Simulation summary

amorphous InGaZnO₄, O atom (bonded to 2 In and 2 Zn at 2.06 to 2.31 Å), melt-quench model no. 8, without defects by r²SCAN with semicore states (remark: such values missed their lab check; a learned potential made the glass) => ¹⁷O quadrupolar coupling constant C_Q 3.76 MHz